Crystal  Symmetry  Functional  Result
Nb3WTe7Se  R3m  r2SCAN+rVV10  n(Te 5p) per atom summed over filled states 4.2; EF-referenced center of mass of the occupied Te 5p partial DOS -2.86 eV; n(Se 4p) per atom summed over filled states 4.3; EF-referenced center of mass of the occupied Se 4p partial DOS -3.86 eV
Li4Mn3Fe(BO3)4  P1  r2SCAN+U  principal EFG component Vzz at the Fe site 16.6 ×10²¹ V/m²; EFG asymmetry parameter η at the Fe site 0.18